Simulation summary

PBEsol run on PtNiSi₄ [R3̄m, #166] finished: room-temperature resistivity = 18.4 uOhm cm
HSE06 run on CdZn₃S₃Te [P3m1, #156], at 2 gigapascals finished: wavenumber of the lowest-lying optical phonon at the Brillouin zone centre (negative if imaginary) = 38.65 cm⁻¹
HSE06 run on MgFe2O3 [C2/m], at 3 GPa (remark: not the ground state; doubtful) finished: computed energy band gap = 2.76 eV
DD-r2SCANH run on BaCa₂F₆ [Immm, #71], in the unit cell of BaPb₂F₆ finished: computed smallest direct gap = 11.56 eV
PET-MAD-S 1.6+D3(BJ) (machine-learned potential) run on RbTaF₆ [Fm3̄m, #225], +2% strain applied along the [111] axis finished: strain-induced change in total energy = 0.402 meV per atom, longitudinal stress in uniaxial tension (+) or compression (−) = 0.245 GPa
r2SCAN run on Mg₂SnGe₂O₈ [C2/m, #12] finished: ε∞ (isotropic average) = 3.374, directionally averaged long-wavelength refractive index = 1.837
TASK run on Cd₆BeS₇ [R3m, #160] finished: hole effective mass (harmonic mean over directions) = 0.570 m0
PBEsol run on Ga₄AlAs₃N₂ [C2, #5] finished: cell volume per atom = 17.1 A^3/atom